First-principles data

## V2Te3 in R-3c, neutral native vanadium interstitial, 30-atom host supercell, Te-rich regime
SCAN+rVV10 results
remark: doubtful: it includes the strain energy of another functional's geometry
formation energy E_f: -0.16 eV